Computed values

## AlPdYZn2 [Imm2]
HSEsol results
bulk modulus: 95 GPa

## C6Ta5Zr [P-3m1]
GGA-PBEsol results
bulk modulus: 325 GPa